Calculated properties

Formula	Symmetry	Case	Theory	Remark	Result
HfZrTaNbSn$_2$	C2	-	r²SCAN+D3(BJ)-ATM	-	density of states within about 0.4 eV of the Fermi level 0.510 states/eV per atom; energy of mixing from HfZrNb2Sn2 and HfZrTa2Sn2 in the I4mm structure 0.231 meV/atom
barium calcium fluoride Ba$_4$CaF$_{10}$	I4/m	-	PET-MAD-S 1.6 (machine-learned potential)	-	formation energy -4.20 eV per atom
strontium yttrium oxide SrYO$_4$	C2/m	-	HSE06	doubtful: it relaxed to a cell whose proportions differ from the given one's by over 8%	formation energy -2.30 eV per atom
Sc$_4$SeS$_3$	Cmmm	P replacing S (site 1 of 2), substituted fraction x = 1/12	r²SCAN	-	density of states within about 0.4 eV of the Fermi level 0.474 states/eV per atom
Zr-Nb-Ga compound Zr$_4$NbGa$_3$	I4/mcm	(1 0 1) face, slab thickness = 4.7 Å	PBEsol	-	calculated band gap 0.00 eV
α-V2O5	Pmmn	Na substituting for V, 1 in 8	PBEsol	-	net spin moment of the cell 2 μB; largest spin moment on one atom 0.644 μB
Cd2HgS3	Cmc21	(010) surface, 10.8 Å film	HSE06	-	surface energy 0.29 J/m²
palladium phosphide Pd$_2$P	Fm$\bar{3}$m	-	SCAN+rVV10	-	density of states within about 0.4 eV of the Fermi level 0.656 states/eV per atom
Sn$_2$SiGe$_3$	I$\bar{4}$m2	(1 0 0) face, hydrogen-terminated film, 8.4 Å thick	r²SCAN	-	ionization potential 4.50 eV
AlGaGe$_4$Sb$_2$	I$\bar{4}$	-	HSE06	-	volume 26.3 Å³ per atom
Hf4ZrCN4	I4mm	neutral C vacancy, 50-atom cell	optPBE-vdW	-	density of states within about 0.4 eV of the Fermi level 0.289 states/eV per atom
Fe-Co compound Fe$_4$Co	P$\bar{3}$m1	(10$\bar{1}$0) face, slab thickness = 4.2 Å	HSE06	-	density of states within about 0.2 eV of the Fermi level 0.361 states/eV per atom; spin polarisation near the Fermi level -32.87 %; largest spin moment on one atom 3.236 μB
ZrIr2In	I4/mmm	-	r²SCAN	-	volume 17.1 Å³ per atom
manganese silicide MnSi$_2$	I4/mmm	(0 0 1) face, slab thickness = 3.7 Å	LDA	doubtful: it includes the strain energy of another functional's geometry	surface energy 2.49 J/m²
La-Y-Pd-Ga compound LaYPd$_5$Ga$_2$	P4/mmm	neutral antisite La on the Y sublattice, 36-atom supercell	PBEsol	-	density of states within about 0.4 eV of the Fermi level 0.520 states/eV per atom
W-Fe-Ni compound WFe$_2$Ni	I$\bar{4}$m2	-	r²SCAN	-	volume 12.1 Å³ per atom
YbPb	P4/mmm	(101) surface, 11.0 Å film	r²SCAN	-	work function 3.71 eV
BaPtGa	P4/nmm	(100) surface, 4.6 Å film	rev-vdW-DF2	-	work function 2.29 eV
Mg$_2$Zn$_3$SSe$_4$	R3m	(11$\bar{2}$0) face, slab thickness = 8.0 Å	HISS	-	calculated band gap 3.73 eV
Hf-Ta-Rh compound Hf$_3$TaRh$_2$	P4/mmm	(1 1 0) face, slab thickness = 9.2 Å	PBEsol	-	work function 4.16 eV
lanthanum aluminum germanide LaAlGe	P$\bar{6}$m2	neutral vacancy on the La sublattice, 24-atom supercell	PBEsol	-	mean outward shift of the defect site's first shell of neighbours -0.142 Å; largest shift of a host atom 0.466 Å
Ti2CoNi2Si4	P3m1	(11-20) surface, 7.7 Å film	HSE06	doubtful: it includes the strain energy of another functional's geometry	surface energy 2.19 J/m²
Hg$_3$Zn$_3$SeTe$_5$	Pm	Au replacing Hg (site 3 of 3), substituted fraction x = 1/6	r²SCANh	doubtful	net spin moment of the cell 0.000 μB; largest spin moment on one atom 0.000 μB
platinum cadmium phosphide Pt$_5$CdP	P4/mmm	-	rev-vdW-DF2	-	density of states within about 0.4 eV of the Fermi level 0.448 states/eV per atom